Bi at the coincidence interface of Cu(111) with bcc Ta(110), most stable site, one solute atom per 0.78 nm², matched at 14:10 surface cells, rotated by 10.2°, Ta strained by 3.1% and -2.7% / r2SCAN (remark: an idealized interface, with no sites tried inside the Ta) / d_min(Bi-Cu) at the Bi solute: 2.62 Å / d_min(Bi-Ta) at the Bi solute: 2.82 Å / Bader charge on the Bi solute atom: -0.19 e / Voronoi atomic volume of segregated Bi: 15.2 Å3